DFT-r2SCAN predicts that LaFeGa (space group C2/m) has a C46 of 7.0 GPa.
DFT-r2SCAN predicts that Pd2LaF11 (space group No. 140) has an incompressibility of 77 GPa.